Calculated properties

According to HSE06+D3(BJ), MgHg2Cl6 (C2/m) has a volume of 24.1 Å³/atom. According to PET-OMat-S (machine-learned potential), the titanium silver indium nitride Ti₄AgInN₂ (P6̄m2, No. 187) (remark: without LO-TO splitting) has a highest zone-center phonon frequency of 590 cm-1. At the r2SCAN+rVV10 level, A15 V₃Ge (Pm3̄n, No. 223) (+1.2% [110] uniaxial strain) shows a density of states within about 0.2 eV of the Fermi level of 1.387 states/eV per atom, an energy relative to the unstrained cell of 0.701 meV/atom and a uniaxial stress, positive in tension of 1.707 GPa. According to DFT-PBEsol, NiSbO₂ (C222₁, No. 20) (uniaxial ε_[100] = +3%, ε⊥ = 0) (remark: without LO-TO splitting) has a highest zone-center phonon frequency of 519 cm-1.